Calculated properties

compound  space group  system  functional  result
Na3Mn2BiO6  C2, No. 5  +2.25% (001) biaxial strain, out-of-plane dimension fixed  HSE06  theoretical minimum direct band gap 2.408 eV; maximum site-projected spin moment 3.773 μ_B
C3H20N4Te10  Fmm2, No. 42  -  HSE06+D3  atomic volume 19.5 A^3/atom